Calculated properties

Calculations on the 11 O atoms (those within 4 Å of the defect) at an O vacancy (charge +2; the missing O was bonded to 1 In, 1 Ga and 2 Zn; nearest metals Ga at 1.9 Å, In at 2.4 Å, Zn at 2.4 Å, Zn at 2.9 Å and Zn at 3.0 Å) in amorphous phase of In-Ga-Zn-O with 3:1:2 cation stoichiometry with DFT (r2SCAN) (remark: not checked against measurements; a learned potential made the glass; includes a lasting rearrangement of the glass; without the cell's charged background, about 0.2 eV higher per unit of positive charge) yield a mean initial-state O 1s binding-energy shift (relative to the same atoms without the defect) of 0.14 eV.

Calculations on the initial uptake of HfCl4 after the inhibitor (dimethylamino)trimethylsilane (100 Pa; a full layer wherever it stays) on clean C54-TiSi2(001) relative to a-SiO2 with a surface coverage of 4.1 OH nm⁻² (precursor pressure at the surface 10 Pa) with transition-state theory on optB88-vdW//r2SCAN+rVV10 (no better than guessing on published processes) (remark: r2SCAN+rVV10 missed its lab check on sticking probabilities; first steps on ideal surfaces, not a film's selectivity; one patch of a glass that a learned potential made; the slab has a lower form; this approach missed its lab check on selectivity; uptake on SiO2 may be too high; uptake on TiSi2(001) is rough) yield a log10 of the uptake rate on TiSi2(001) over that on SiO2 (150 °C) of 12.7 and a log10 of the uptake rate on TiSi2(001) over that on SiO2 (250 °C) of 11.1.

With DFT-PBEsol, we obtain for the polar Pca2₁ phase of ZrO2 with 12.5 cat.% Te (fully relaxed, single Zr28Te4O64 SQS) a mean static permittivity (at fixed strain) of 30.3, a static permittivity along the long axis a (at fixed strain) of 30.5, a static permittivity along b (at fixed strain) of 32.4 and a static permittivity along the polar axis c (at fixed strain) of 28.1.

Calculations on the polar Pca2₁ phase of HfO2 with 12.5 cat.% Ce (fully relaxed, single Hf28Ce4O64 SQS) with HSE06 on r2SCAN+rVV10 geometries (remark: not checked against measurements) yield a computed band gap (counting any defect levels) of 3.89 eV.

Calculations on Pd at the Zr position (Pd_Zr) in tetragonal ZrO2 with r2SCAN with HSE06 band edges (remark: less sure for a partly filled d or f shell; an unsure finite-size correction; the host's gap may be too narrow) yield a transition level above valence band (+6/+3) of 0.72 eV and a transition level below conduction band (+6/+3) of 4.99 eV.

With RPBE on rescaled rev-vdW-DF2 geometries, we obtain for In substituting for one Rh atom at a depth of 1.2 Å in Rh(110) (remark: the same calculation in rev-vdW-DF2 missed its lab check on pure metals) a substitution energy (In taken from gaseous InH3 minus 3/2 H2, Rh returned to solid Rh) of -2.41 eV and a segregation energy (from the like site 5.2 Å deep, negative if this site is favored) of -0.52 eV.

Calculations on the gas-phase dissociative electron attachment e⁻ + nacnac → CH3NC(CH3)CHC(CH3)NCH2⁻ + H (parent molecule: the neutral radical of the N,N'-dimethyl-2,4-pentanediiminato ligand) with ωB97M-V//ωB97X-D3(BJ) (remark: not checked against measurements) yield a thermochemical threshold energy at 0 K of 1.63 eV.

With optB88-vdW//rev-vdW-DF2, we obtain for Si2H6 adsorbed on Si/Ti-terminated C54-TiSi2(131) (axes a < b < c) (remark: the same calculation in rev-vdW-DF2 missed its lab check on binding energies) a harmonic free energy of adsorption at 10 Pa (200 °C) of -0.38 eV, a harmonic free energy of adsorption at 10 Pa (300 °C) of -0.12 eV and a harmonic free energy of adsorption at 10 Pa (400 °C) of 0.13 eV.